Computed values

Within PET-OMAD-S (machine-learned potential), Al2CO (P-4m2) is found to have a bulk elastic modulus of 139 GPa. Within r²SCAN, In2ZnHf (P4/mmm) is found to have a cell volume per atom of 19.7 Å^3/atom. Within PET-OMat-S (machine-learned potential), Pt3Pd3Ag3In2Si (Cmm2) is found to have a min. optical phonon freq. at Γ (imag. as negative) of 29.14 cm-1. Within r²SCAN, Sb3O4I (P4/mmm) is found to have a heat of formation of -1.08 eV per atom. GaAlIn2SSe3 (Cm) was studied in DFT-LDA (remark: doubtful: it includes the strain energy of another functional's geometry), where its heat of formation equals -0.59 eV per atom. Sn2NaRbCl6 (R3) was studied in PET-MAD-S 1.6 (machine-learned potential), where its cell volume per atom equals 32.8 Å^3/atom. stannite SnCdCu2S4 (I-42m) (at p = 6 GPa) was studied in HSE, where its lattice constant a equals 5.492 Å, its unit-cell edge length c equals 10.59 Å, its density ρ equals 5.059 g/cc, its mean NN distance equals 2.314 Å, its minimum distance from Cd to its nearest neighbors equals 2.486 Å and its maximum first-shell bond length around cadmium equals 2.486 Å. In experiments on SnCdCu2S4 (stannite, I-42m) at ambient pressure, a = 5.586, c = 10.834 Å (300 K). In experiments on SnCdCu2S4 (tetragonal, I-42m) at ambient pressure, the density is 4.77 g/cm³ (X-ray density). Within HISS, Zr2N2Se (P63/mmc) (+0.5% (0001) biaxial strain) is found to have a theoretical E_gap of 1.56 eV. TiSnPtSe6 (Cm) was studied in r²SCAN (remark: doubtful), where its conduction-band effective mass equals 1.28 m0. Within r2SCAN+D3(BJ), wolframite-type GaTaO4 (P2/c) (remark: doubtful) is found to have a hole conductivity effective mass (directional harmonic mean) of 2.114 m0. PbGe2Te3 (Cm) was studied in HSE, where its conduction-band effective mass equals 0.19 m0. Within SOGGA11, B3N2P (Imm2) (+1.2% (100) biaxial strain) is found to have a cell volume per atom of 7.7 Å^3/atom. CuNiGe3O8 (Cm) (-2.25% biaxial strain in the (100) plane, other dimensions held) was studied in BEEF-vdW, where its net spin moment equals 0.15 μB/atom. WInAlO6 (P312) (-1% (10-10) biaxial strain) was studied in GGA-PBEsol, where its cell volume per atom equals 10.4 Å^3/atom. Within GGA-PBEsol, beta-HgS (F-43m) is found to have a mean κ_lat (T = 300 K) of 1.824 W/(m·K) and a direction-averaged lattice contribution to the thermal conductivity at room temperature with every element isotopically pure of 1.830 W/(m·K). PbSr3O4 (Amm2) was studied in vdW-DF2, where its min. optical phonon freq. at Γ (imag. as negative) equals -66.59 cm-1.